DFT results

At the DFT (PBEsol) level, interstitial O at the Σ = 51 asymmetric grain boundary (1 -4 0)/(-10 -2 7) (48.9°) in bcc-Mo (site ranked 10 of 121 from the most stable by a learned potential, 0.81 solute atoms per nm²) (remark: not checked against measurements; the solute changed the boundary's structure) shows a solute energy relative to that at its most favourable site in bulk Mo (negative values indicate a segregation tendency) of -2.42 eV.